| formula | system | theory | remark | result |
|---|---|---|---|---|
| amorphous multicomponent oxide with In, Ga and Zn cations in a mole ratio of 1:3:6 | Ga atom (bonded to 4 O; 3.24 Å from the defect) at an O vacancy holding one H (charge -1; as H on metal; the missing O was bonded to 1 Ga and 3 Zn; nearest metals Zn at 1.7 Å, Ga at 1.8 Å, Zn at 2.1 Å, Zn at 2.1 Å and Ga at 3.4 Å) | r²SCAN | not checked against measurements; a learned potential made the glass; it may ionize in a larger cell; metals trap two of the electrons, and in HSE06 such forms are almost never as stable as charge +1; without the cell's charged background, about 0.2 eV higher per unit of positive charge; with the core hole its sign may differ | initial-state Ga 1s binding-energy shift (relative to its element's mean in the defect-free film) -0.03 eV; initial-state Ga 1s binding-energy shift (relative to the same atom without the defect) -0.04 eV |
| amorphous NbN with one added B atom | inserted into the largest voids, then relaxed, average over sites | PBEsol on r2SCAN geometries | not checked against measurements; a learned potential made the glass | solution energy (against bulk B) 0.14 eV |